Calculated properties

| Crystal | Symmetry | System | Method | Remark | Result |
|---|---|---|---|---|---|
| bare (110) face of InAs | - | surface As atom (bonded to H and 3 In; 0.4 Å below the adsorbate-free surface's top heavy atom) beside the adsorbed product of the step H2 → H* + H* (H2 dissociates at a bond to H), adsorbed at a surface density of 0.64 × 10¹⁴ per cm² | r²SCAN ΔSCF on r²SCAN+rVV10 geometries | its lab check passed, but had no case like this; the product may have lower forms | As 3d5/2 core-level shift with respect to the substrate line 0.67 eV; initial-state term of ΔE_B(As 3d5/2) relative to the substrate line 0.23 eV; core-hole screening contribution to the As 3d5/2 BE shift relative to the substrate signal 0.44 eV |
| wurtzite ZnS with Mg on 4.17% of the cation sites | - | stress-free, one quasi-random Zn46Mg2S48 cell | r²SCAN | not checked against measurements | static dielectric constant perpendicular to c at fixed strain 8.16; clamped static relative permittivity along the c axis 8.67; ε_xx^∞ (x ⊥ c) 5.27; ε_zz^∞ (z ∥ c) 5.38 |
| an interstitial O2 molecule in amorphous In-Ga-Zn oxide (In:Ga:Zn = 2:1:1) | - | mean over sites beside voids, Fermi level at the conduction band minimum, against O2 gas | HISS | a learned potential made the glass; not checked against measurements, and a related check on crystals missed; without dispersion | defect formation energy, q = -1 -0.02 eV |
| hydroxylated α-Al2O3(0001) surface with 15.3 nm⁻² of bridging OH | - | reaction O-H* + O-Zr(NEtMe)3* → (O)2Zr(NEtMe)2* + HNEtMe (later ligand exchange; following O-H* + Zr(NEtMe)4 → O-Zr(NEtMe)3* + HNEtMe; the grafted Zr is bonded to one O and two OH of the surface), 1.37 nm² surface cell | RPBE//r²SCAN+rVV10 | not checked against measurements | ΔE_rxn (to separated products) -0.67 eV; best-site reaction energy to the separated products -1.06 eV; reaction energy with the products still adsorbed -0.25 eV; E_des of the gas-phase product -0.42 eV |
| TaC | No. 225 | bound P–vacancy pair, with the vacancy on the C site, | RPBE on rescaled r²SCAN geometries | not checked against measurements; the small cell strains the interstitial, raising its energy | base-10 logarithm of the number of vacancies per host atom needed to bind half of the phosphorus atoms at 100 °C -68.1; base-10 logarithm of the number of vacancies per host atom needed to bind half of the phosphorus atoms at 400 °C -37.2; base-10 logarithm of the number of vacancies per host atom needed to bind half of the phosphorus atoms at 800 °C -23.0 |
| the gas-phase abstraction SiH3N(CH3)2 + Br → SiH2N(CH3)2 + HBr | - | - | ωB97X-D3(BJ) | - | Br-H distance (new bond, second product) 1.42 Å; Mayer bond order of the new Br-H bond in the second product 0.99; Hirshfeld charge at the Br center of the second product -0.10 e |
| plasma-free ALD of Co from Co(C5H4Et)2 and O3 on Co(0001) | - | doses: 10 Pa for 2 s then 100 Pa for 10 s, with 5 s purges | a mean-field microkinetic model on optB88-vdW//rev-vdW-DF2 (worse than guessing on published processes) | this model missed its lab check; the growth of metal is probably false, as such processes give oxides; the model has no sink for the precursor's carbon, so any that stays limits growth; saturation is unsure, as dense layers rebuild the surface; self-limited growth | net Co growth per cycle at 300 °C 1.4 atoms/nm²; net Co growth per cycle at 400 °C 1.4 atoms/nm² |
| the reaction CHCHCCHCHC* → CHCCHCHC* + CH* on Pt(111) | - | - | harmonic transition-state theory on rev-vdW-DF2 | this method missed its lab check on barriers | 200 °C forward rate constant, log10(k/s⁻¹) 2.7; 300 °C forward rate constant, log10(k/s⁻¹) 4.5; 400 °C forward rate constant, log10(k/s⁻¹) 5.8; common logarithm of the rate constant of the back reaction in s⁻¹ per site, at 300 °C and unit coverages 1.9 |